Crystal; Symmetry; System; Method; Remark; Result
orthorhombic RuW₂Ta₂; #69; -; PBEsol+DMFT; -; "largest paramagnetic-state d-shell local moment at long times 0.131 Bohr magnetons; largest instantaneous d-shell moment m_inst 1.510 Bohr magnetons; quasiparticle mass renormalization 1.070"
SrPtP2; P2/m; -; DFT-HSE06; -; elastic Debye temperature θD 300.4 K
trigonal Sr₂BaS₃; #164; -; PET-OMAD-S (machine-learned potential); -; "shear modulus (VRH average) 29.14 GPa; VRH Young's modulus 72.54 GPa; single-crystal elastic constant C11 82.29 GPa; single-crystal elastic constant C12 25.09 GPa; single-crystal elastic constant C13 33.23 GPa; single-crystal elastic constant C33 78.79 GPa"
trigonal Ga₃NAs₂; #156; -; DFT-r2SCAN; -; electronic density of states near the Fermi level (within about 0.2 eV) 0.082 states/eV per atom
orthorhombic Zr₂HfLu; #65; keeping the ScHfZr₂ lattice; optB86b-vdW; -; "electronic density of states near the Fermi level (within about 0.2 eV) 1.357 states/eV per atom; average band velocity magnitude at EF 4.069 10⁵ m/s"
orthorhombic GaPdLa₂; #38; -; DFT-HSE06; doubtful: it includes the strain energy of another functional's geometry; E_f -0.75 eV/atom
stannite-type SnCdCu₂Se₄; -; [001] axis strained uniaxially by +4.5%; BLYP+D3; without LO-TO splitting; highest-frequency Γ mode without LO–TO splitting 228 cm⁻¹
rhombohedral PbBaTe₂; #160; -; DFT-PBEsol; -; volume 37.6 Å^3/atom
rhombohedral BiRbSTe; #160; -; DFT-PBEsol; -; bulk modulus K 33 GPa
rhombohedral Sc₂CS; #166; keeping the Sc₂NS lattice; DFT-PBEsol; -; "basal-plane resistivity due to electron-phonon scattering at 300 K 22.14 μΩ cm; phonon-limited resistivity along the c axis at 300 K 26.84 μΩ cm; EPC constant λ 0.123; conduction-electron mean free path at 300 K 25.91 nm"
monoclinic GaInCu₂MgS₅; #8; -; DFT-r2SCAN; -; E_f -0.86 eV/atom
rhombohedral PbVO₂; #166; uniaxial [11̄00] strain of +3%, laterally clamped; DFT-r2SCAN; without LO-TO splitting; highest-frequency Γ mode without LO–TO splitting 501 cm⁻¹
monoclinic Mg₂Ge₂PBi₃; #5; -; AM05; -; calculated band gap Eg 0.00 eV
tetragonal ZnCa₂Ba; #123; -; MACE-MPA-0 (machine-learned potential); -; E_f -0.09 eV/atom
hexagonal Au₃Ni₂Ti₃; #189; -; DFT-HSE06; -; E_f -0.42 eV/atom
trigonal W₄S₅Se₃; #156; 1 GPa; optB86b-vdW; -; calculated direct gap Eg,dir 0.756 eV